LaYO3 (space group P3m1), (11-20) surface, 7.6 Å film / PW91 / IP 4.02 eV
aluminium orthophosphate (001) (space group P21), t_film = 9.0 Å / GGA-PBEsol / IP 7.86 eV